Simulation summary

glassy BaO–Al2O3–HfO2–Sc2O3 (39.2 mol% BaO, 18.3 mol% Al2O3, 30.1 mol% HfO2, 12.4 mol% Sc2O3)
functional: DFT (r2SCAN)
remark: a learned potential made the glass
static dielectric constant: 14.0

melt-quenched amorphous aluminum boron oxynitride (Al0.69B0.31O0.846N0.436)
functional: DFT (r2SCAN)
remark: a learned potential made the glass
static dielectric constant: 8.04

amorphous Al61Si39 oxynitride with 5% N
functional: DFT (r2SCAN)
remark: a learned potential made the glass
static dielectric constant: 6.62

glassy Ge32Se58S10 (at.%)
functional: DFT (r2SCAN)
remark: a learned potential made the glass
static dielectric constant: 7.78